Calculations on a surface O atom (bonded to Si, and to Cu of the adsorbate; 0.2 Å below the adsorbate-free surface's top heavy atom) beside the adsorbed product of the step O-H* + Cu(hfac)2 → O-Cu(hfac)* + Hhfac on α-cristobalite SiO2(101) with 4.9 single silanols per nm² (coverage 0.61 per nm²) with HSE06 ΔSCF on r²SCAN+rVV10 geometries (remark: its lab check passed, but had no case like this; the product may have lower forms) yield an O 1s core-level binding energy (CLBE, from the surface's pre-adsorption vacuum level, aligned to one measured peak) of 536.42 eV and an O 1s BE shift from the substrate signal of -1.53 eV.
With PBEsol ΔSCF on r²SCAN+rVV10 geometries, we obtain for an O atom (bonded to H and C; donating an H bond to O) of intact adsorbed acetylacetone (enol) on fluorinated monoclinic HfO2(001) with 7.6 × 10¹⁴ bridging F atoms/cm² (coverage 0.95 per nm²) (remark: its lab check passed, but had no case like this; one of several forms of this termination; the surface is metastable, as it has a lower form) an O 1s core-level binding energy (CLBE, from the surface's pre-adsorption vacuum level, aligned to one measured peak) of 539.55 eV and an O 1s BE shift from the substrate signal of 3.03 eV.
With HSE06 ΔSCF on r²SCAN+rVV10 geometries, we obtain for a surface O atom (bonded to 3 Al, and to Ti of the adsorbate; 0.5 Å below the adsorbate-free surface's top heavy atom) beside intact adsorbed TiCl4 on bare amorphous Al2O3 substrate (coverage 0.90 per nm²) (remark: its lab check passed, but had no case like this; one small patch, and a learned potential made the glass; at best metastable, as a reacted form is lower) an O 1s core-level binding energy (CLBE, from the surface's pre-adsorption vacuum level, aligned to one measured peak) of 536.99 eV and an O 1s BE shift from the substrate signal of 0.16 eV.
Calculations on a surface O atom (bonded to H and 2 Zn; donating an H bond to O; 0.2 Å above the adsorbate-free surface's top heavy atom; one of 2 alike) beside intact adsorbed N2H4 on (0001)-oriented wurtzite-phase ZnO, surface-hydroxylated to 5.6 bridging OH groups/nm² (coverage 0.92 per nm²) with PBEsol ΔSCF on r²SCAN+rVV10 geometries (remark: the slab has an unscreened polarization field; the slab's own field lowers the top's lines by roughly 0.2 eV against the substrate's; a bond of the surface opens) yield an O 1s core-level binding energy (CLBE, from the surface's pre-adsorption vacuum level, aligned to one measured peak) of 534.12 eV and an O 1s BE shift from the substrate signal of 0.59 eV.